Computed values

Formula	Symmetry	Functional	Remark	Energy of mixing from Fe2Al3 and Mn2Al3 in the I4/mmm structure [meV/atom]
Mn3FeAl6	Amm2	AM05	doubtful: it includes the strain energy of another functional's geometry	6.789